Calculated properties

Within DFT (PBEsol), ordered PbS0.5Se0.5 (P-1) (P-1 ordering) (remark: doubtful: it includes the strain energy of another functional's geometry) is found to have a relative energy vs. C2/m ordering of 1.521 meV atom⁻¹.

Within DFT (PBEsol), ordered Sc0.2Ga0.4Al0.4N (P1) (remark: doubtful: it includes the strain energy of another functional's geometry) is found to have a relative energy vs. C2/m ordering of 10.22 meV atom⁻¹.